First-principles data

* CuMg2AlTe4 [I-42m]: HSE06 with spin-orbit coupling HSE06 direct–fundamental gap difference including SOC 0.00 eV, HSE06 band gap reduction due to spin-orbit coupling 0.22 eV
* CdSiAsP [Cc]: HSE06 with spin-orbit coupling HSE06 direct–fundamental gap difference including SOC 0.00 eV, HSE06 band gap reduction due to spin-orbit coupling 0.02 eV
* Hg2CdS3 [Cc]: HSE06 with spin-orbit coupling HSE06 direct–fundamental gap difference including SOC 0.00 eV, HSE06 band gap reduction due to spin-orbit coupling 0.01 eV
* CrN2 [P63/mmc]: HSE06 with spin-orbit coupling HSE06 direct–fundamental gap difference including SOC 0.00 eV, HSE06 band gap reduction due to spin-orbit coupling 0.06 eV
* Ca(N3)2 [Fddd]: HSE06 with spin-orbit coupling HSE06 direct–fundamental gap difference including SOC 0.00 eV, HSE06 band gap reduction due to spin-orbit coupling 0.00 eV
* HgZnTeS [R3m]: HSE06 with spin-orbit coupling HSE06 direct–fundamental gap difference including SOC 0.00 eV, HSE06 band gap reduction due to spin-orbit coupling 0.24 eV
* Be2Si2As3P [C2]: HSE06 with spin-orbit coupling HSE06 direct–fundamental gap difference including SOC 0.07 eV, HSE06 band gap reduction due to spin-orbit coupling 0.08 eV
* ZrSi2O6 [C2/c]: HSE06 with spin-orbit coupling HSE06 direct–fundamental gap difference including SOC 0.09 eV, HSE06 band gap reduction due to spin-orbit coupling 0.00 eV
* NaLiGeF6 [P312]: HSE06 with spin-orbit coupling HSE06 direct–fundamental gap difference including SOC 0.15 eV, HSE06 band gap reduction due to spin-orbit coupling 0.00 eV
* clinopyroxene NaScGe2O6: HSE06 with spin-orbit coupling HSE06 direct–fundamental gap difference including SOC 0.07 eV, HSE06 band gap reduction due to spin-orbit coupling 0.00 eV
* Ag2CdSiSeS3 [Pc]: HSE06 with spin-orbit coupling HSE06 direct–fundamental gap difference including SOC 0.08 eV, HSE06 band gap reduction due to spin-orbit coupling 0.01 eV
* Bi2WO6 [Aea2]: HSE06 with spin-orbit coupling HSE06 direct–fundamental gap difference including SOC 0.00 eV, HSE06 band gap reduction due to spin-orbit coupling 0.04 eV
* HgCdPCl [Pna21]: HSE06 with spin-orbit coupling HSE06 direct–fundamental gap difference including SOC 0.00 eV, HSE06 band gap reduction due to spin-orbit coupling -0.01 eV
* BiInS2 [R-3m]: HSE06 with spin-orbit coupling HSE06 direct–fundamental gap difference including SOC 0.03 eV, HSE06 band gap reduction due to spin-orbit coupling -0.27 eV
* zinc-blende AlAs [F-43m]: HSE06 with spin-orbit coupling HSE06 direct–fundamental gap difference including SOC 0.85 eV, HSE06 band gap reduction due to spin-orbit coupling 0.11 eV
* SiSe [Cmc21]: HSE06 with spin-orbit coupling HSE06 direct–fundamental gap difference including SOC 0.12 eV, HSE06 band gap reduction due to spin-orbit coupling 0.01 eV
* Ga2Te5 [C2/m]: HSE06 with spin-orbit coupling HSE06 direct–fundamental gap difference including SOC 0.28 eV, HSE06 band gap reduction due to spin-orbit coupling 0.02 eV